r2SCAN+rVV10 predicts that Ag₃RbTe₂ [P1̄] has a compression modulus of 31 GPa.